At the ωB97M-V//r2SCAN+rVV10 level, the reaction Ga* + 3 Hhfac(g) → Ga vacancy holding 3 H + Ga(hfac)3(g) at a top Ga atom (originally bonded to 3 O) on clean β-Ga2O3(010) (1.37 nm² cell) (remark: r2SCAN+rVV10 missed its lab check on which materials etch; the surface is metastable, as it has a lower form) shows a net reaction energy per atom removed of -4.29 eV.

According to RPBE//r2SCAN+rVV10, the etch reaction SnF4(s) + 3 CH4(g) → SnF(CH3)3(g) + 3 HF(g) of SnF4 bulk [I4/mmm] (remark: only r2SCAN+rVV10 has a lab check's verdict) has a net reaction energy per atom removed of 2.31 eV.

At the rev-vdW-DF2//r2SCAN+rVV10 level, the reaction Hf* + 4 Cl* + 2 Hdmae(g) → Hf vacancy + HfCl2(dmae)2(g) + 2 HCl(g) (dmae = 2-dimethylaminoethoxide) at a top Hf atom (originally bonded to 4 O and 3 Cl) on m-HfO2(-111) chlorinated to 9.2 Cl per nm² (1.31 nm² cell) (remark: r2SCAN+rVV10 missed its lab check on which materials etch; includes the strain of a crowded layer; may include a rearrangement of the surface) shows a net reaction energy per atom removed of 0.10 eV.

At the rev-vdW-DF2//r2SCAN+rVV10 level, the reaction Pb* + 2 F* + CH4(g) → Pb vacancy + PbF(CH3)(g) + HF(g) at a top Pb atom (originally bonded to 7 F) on β-PbF2(111) (1.35 nm² cell) (remark: r2SCAN+rVV10 missed its lab check on which materials etch; the vacancy's form may be peculiar to r2SCAN+rVV10) shows a net reaction energy per atom removed of 4.89 eV.

At the RPBE//r2SCAN+rVV10 level, the etch reaction ZrF4(s) + CF3COOH(g) → ZrF3(CF3COO)(g) + HF(g) of ZrF4 bulk [C2/c] (remark: only r2SCAN+rVV10 has a lab check's verdict) shows a net reaction energy per atom removed of 0.84 eV.

According to RPBE//r2SCAN+rVV10, the etch reaction TiO2(s) + 4 CH3OH(g) → Ti(OCH3)4(g) + 2 H2O(g) of bulk TiO2 [I41/amd] (remark: only r2SCAN+rVV10 has a lab check's verdict) has a net reaction energy per atom removed of 0.05 eV.

At the HSE06-D3(BJ)//r2SCAN+rVV10 level, the etch reaction GaF3(s) + 2 HNMe2(g) → GaF(NMe2)2(g) + 2 HF(g) of GaF3 bulk [R-3c] (remark: only r2SCAN+rVV10 has a lab check's verdict) shows a net reaction energy per atom removed of 3.20 eV.

At the HSE06-D3(BJ)//r2SCAN+rVV10 level, the etch reaction ZnO(s) + 2 H(Me2amd)(g) → Zn(Me2amd)2(g) + H2O(g) (Me2amd = N,N'-dimethylacetamidinate) of ZnO bulk [P63mc] (remark: only r2SCAN+rVV10 has a lab check's verdict) shows a net reaction energy per atom removed of 1.30 eV.